We ran HSE06 hybrid DFT on Ti<sub>2</sub>Ir<sub>2</sub>SiGe (Pmn2<sub>1</sub>) and found that its volume is 14.7 Å^3/atom. When MoSi2-type Au<sub>2</sub>Al is calculated with optPBE-vdW, the formation energy per atom is -0.31 eV atom⁻¹. In the lab, Au2Al (phase not stated) shows a formation enthalpy of -25 kcal/mol (298 K). We ran HSE06 hybrid DFT on ScBi (P63/mmc) and found that its electronic density of states near the Fermi level (within about 0.4 eV) is 0.155 states/eV per atom. When LiLaCu<sub>2</sub>P<sub>2</sub> (P-3m1) is calculated with PET-MAD-S 1.6 (machine-learned potential), the elastic stiffness constant C<sub>44</sub> is 39.01 GPa, the max. Γ phonon freq. (computed cell) is 338.4 1/cm, the ν (Hill average) is 0.276, the longitudinal sound speed in the polycrystalline material is 5.084 km/s, the transverse acoustic velocity v<sub>T</sub> in polycrystalline form is 2.828 km/s and the Debye temperature from elastic constants is 370.9 K.